DFT results

interstitial H near the interface of amorphous HfO2 on amorphous Al2O3, 0.8 Å into the amorphous Al2O3 from interface 2, bonded to 1 O at charge +1, bonded to 2 Hf at charge -1
functional: r²SCAN
remark: one site in one model; the H stays a proton, with its electrons on the stack's own atoms; not converged with the cell's size; a charge may be bound only by the small cell; its depth differs with its charge; the same calculation in HSE06 missed its lab check
Hubbard U of the defect level, U_eff, with q = 0 as the middle charge state: -3.21 eV